With PBEsol, we obtain for WBa2O3F4 [#9] a mean separation ⟨d⟩ between barium and its 10 closest neighbors of 2.798 Å.